HSE06 hybrid DFT run on monoclinic ZrO2 [#14], N on the O site (NO), O site type: 3 × Zr at mean 2.09 Å, spin polarization 1 μB at q = +2 and 0 μB at q = +1, metastable minimum used for q = +1 (remark: it has rearranged away from the named sites; one charge is never the lowest (negative U); the host also self-traps holes; from an extrapolated curve; such barriers missed their lab check, and real ones can be far lower) finished: classical h⁺ capture barrier (CCD curve crossing, q_initial = +1) = 0.03 eV
DD-r²SCAN run on monoclinic HfO2 [#14], defect pair of a N interstitial defect and Ti on the Hf site (N(i)–Ti(Hf)), net magnetization 0 μB (q = +1), 1 μB (q = 0), metastable geometry for q = 0 (remark: one charge is never the lowest (negative U); such barriers missed their lab check, and real ones can be far lower) finished: electron capture barrier E_b (classical, CCD, initial charge state q = +1) = 0.76 eV, Marcus-theory energy barrier to electron capture, initial charge +1 = 0.74 eV
HISS run on β-Ga2O3, defect pair of a Ga monovacancy and S on the O site (VGa–SO), Ga site: 4-fold O coordination, mean distance 1.84 Å, O site: 3-fold Ga coordination, mean distance 1.87 Å, net moment 0 μB (q = +3) and 1 μB (q = +2) (remark: it has rearranged away from the named sites; the same atoms are lower as another defect; one charge is never the lowest (negative U); from an extrapolated curve; such barriers missed their lab check, and real ones can be far lower) finished: electron capture barrier E_b (classical, CCD, initial charge state q = +3) = 0.05 eV, Marcus-theory energy barrier to electron capture, initial charge +3 = 0.04 eV
r2SCAN meta-GGA run on rutile GeO2, N on the O site (NO), net magnetization 1 μB (q = +2), 0 μB (q = +1), metastable geometry for q = +2 (remark: one charge is never the lowest (negative U); one charge would lose its carrier to a band; such barriers missed their lab check, and real ones can be far lower) finished: electron capture barrier E_b (classical, CCD, initial charge state q = +2) = 0.12 eV
DD-r²SCAN run on beta-Si3N4 [#176], defect pair of O on the N site and Al on the Si site (ON–AlSi), N site type: 3 × Si at mean 1.73 Å, spin polarization 0 μB at q = 0 and 1 μB at q = -1 (remark: one charge is never the lowest (negative U); one vibration describes it poorly; such barriers missed their lab check, and real ones can be far lower) finished: classical h⁺ capture barrier (CCD curve crossing, q_initial = -1) = 1.99 eV
HSE06 hybrid DFT run on α-Al2O3, Ag on the Al site (AgAl), net spin moment: 1 μB for charge -1, 0 μB for charge -2 (remark: from an extrapolated curve; such barriers missed their lab check, and real ones can be far lower) finished: classical h⁺ capture barrier (CCD curve crossing, q_initial = -2) = 1.05 eV
HISS run on Si, defect pair of an O interstitial defect and a substitutional Te impurity (O(i)–Te(Si)), net spin moment: 0 μB for charge +2, 1 μB for charge +1 (remark: from an extrapolated curve; such barriers missed their lab check, and real ones can be far lower) finished: electron capture barrier E_b (classical, CCD, initial charge state q = +2) = 1.19 eV
r2SCAN meta-GGA run on HfZrO4 [#7], N interstitial defect (N(i)), net magnetization 1 μB (q = +2), 0 μB (q = +1), metastable geometry for q = +1 (remark: the host also self-traps holes; from an extrapolated curve; such barriers missed their lab check, and real ones can be far lower) finished: classical h⁺ capture barrier (CCD curve crossing, q_initial = +1) = 0.06 eV, Marcus-theory energy barrier to hole capture, initial charge +1 = 0.07 eV
DD-r²SCAN run on α-quartz SiO2 [P3221], C on O's site next to interstitial Cu, net spin 1 μB at charge +2 and 2 μB at charge +1 (remark: may be a broken-symmetry spin state; the spin is unsure; one vibration describes it poorly; from an extrapolated curve; such barriers missed their lab check, and real ones can be far lower) finished: classical h⁺ capture barrier (CCD curve crossing, q_initial = +1) = 0.61 eV
HISS run on 4H-SiC [P63mc], As on Si's site next to P on C's site, on the hexagonal site of C and the quasi-cubic site of Si, net spin 0 μB at charge +2 and 1 μB at charge +1, in a metastable form at charge +2 (remark: the same atoms are lower as another defect; one charge is never the lowest (negative U); the pair isn't bound at some charges; such barriers missed their lab check, and real ones can be far lower) finished: classical h⁺ capture barrier (CCD curve crossing, q_initial = +1) = 1.90 eV
HISS run on antiferrodistortive SrTiO3, Mn on the Ti site (MnTi), net spin moment: 4 μB for charge -1, 5 μB for charge -2 (remark: the carrier changes its orbital on the way; depends on the cell's size; may include a distortion of the host itself; from an extrapolated curve; such barriers missed their lab check, and real ones can be far lower) finished: classical h⁺ capture barrier (CCD curve crossing, q_initial = -2) = 0.43 eV
HISS run on wurtzite GaN [P63mc], B on Ga's site next to Fe on Ga's site, net spin 5 μB at charge 0 and 4 μB at charge -1 (remark: such barriers missed their lab check, and real ones can be far lower) finished: electron capture barrier E_b (classical, CCD, initial charge state q = 0) = 0.29 eV, Marcus-theory energy barrier to electron capture, initial charge 0 = 0.27 eV, classical h⁺ capture barrier (CCD curve crossing, q_initial = -1) = 1.65 eV, Marcus-theory energy barrier to hole capture, initial charge -1 = 1.57 eV
DD-r²SCAN run on wurtzite AlN [P63mc], Si on Al's site next to a vacancy of N, net spin 0 μB at charge -2 and 1 μB at charge -3 (remark: one charge is never the lowest (negative U); one vibration describes it poorly; such barriers missed their lab check, and real ones can be far lower) finished: electron capture barrier E_b (classical, CCD, initial charge state q = -2) = 0.00 eV, Marcus-theory energy barrier to electron capture, initial charge -2 = 0.00 eV
DD-r²SCAN run on MgO, Mn on the Mg site (MnMg), net spin moment: 3 μB for charge +2, 4 μB for charge +1 (remark: such barriers missed their lab check, and real ones can be far lower) finished: classical h⁺ capture barrier (CCD curve crossing, q_initial = +1) = 0.09 eV, Marcus-theory energy barrier to hole capture, initial charge +1 = 0.04 eV
HISS run on hexagonal La2O3, N on the O site (NO), net magnetization 0 μB (q = +7), 1 μB (q = +6), metastable geometry for q = +7 (remark: it has rearranged away from the named sites; a lower electronic state was found; one charge is never the lowest (negative U); an unsure charge correction; the host also self-traps holes; such barriers missed their lab check, and real ones can be far lower) finished: classical h⁺ capture barrier (CCD curve crossing, q_initial = +6) = 0.29 eV, Marcus-theory energy barrier to hole capture, initial charge +6 = 0.25 eV
HISS run on rutile TiO2 [P42/mnm], Ga on Ti's site, net spin 2 μB at charge +1 and 1 μB at charge 0 (remark: depends on the cell's size; the host also self-traps holes; from an extrapolated curve; such barriers missed their lab check, and real ones can be far lower) finished: classical h⁺ capture barrier (CCD curve crossing, q_initial = 0) = 0.09 eV, Marcus-theory energy barrier to hole capture, initial charge 0 = 0.09 eV
DD-r²SCAN run on cubic Y2O3 [#206], Sc on the Y site (ScY), Y site type: 6 × O at mean 2.28 Å, spin polarization 1 μB at q = +1 and 0 μB at q = 0 (remark: the host also self-traps holes; from an extrapolated curve; such barriers missed their lab check, and real ones can be far lower) finished: classical h⁺ capture barrier (CCD curve crossing, q_initial = 0) = 0.01 eV, Marcus-theory energy barrier to hole capture, initial charge 0 = 0.02 eV
r2SCAN meta-GGA run on GaP, Mo on the Ga site (MoGa), net spin moment: 1 μB for charge 0, 0 μB for charge -1 (remark: such barriers missed their lab check, and real ones can be far lower) finished: electron capture barrier E_b (classical, CCD, initial charge state q = 0) = 1.22 eV, Marcus-theory energy barrier to electron capture, initial charge 0 = 1.22 eV
HSE06 hybrid DFT run on GaAs, defect pair of a Ga monovacancy and Be on the Ga site (VGa–BeGa), net magnetization 3 μB (q = -1), 2 μB (q = -2), metastable geometry for q = -1 (remark: the spin is unsure; the pair isn't bound at some charges; from an extrapolated curve; such barriers missed their lab check, and real ones can be far lower) finished: electron capture barrier E_b (classical, CCD, initial charge state q = -1) = 0.72 eV, classical h⁺ capture barrier (CCD curve crossing, q_initial = -2) = 0.11 eV
HISS run on bixbyite In2O3 [#206], defect pair of an In monovacancy and F on the O site (VIn–FO), In site type: 6 × O at mean 2.19 Å, spin polarization 2 μB at q = +2 and 1 μB at q = +1 (remark: the same atoms are lower as another defect; such barriers missed their lab check, and real ones can be far lower) finished: electron capture barrier E_b (classical, CCD, initial charge state q = +2) = 0.27 eV, Marcus-theory energy barrier to electron capture, initial charge +2 = 0.29 eV